formula; system; functional; remark; tilt of the tails from the surface normal [degrees]
bare Ag(111); ordered monolayer of the carboxylic acid C11H5F17O2 (R-COOH → RCOO* + ½ H2, R = 1H,1H,2H,2H-perfluorodecyl), 3.47 molecules per nm², 1 per cell; rev-vdW-DF2; "this kind of calculation missed its lab check; such tilts were far too large"; 35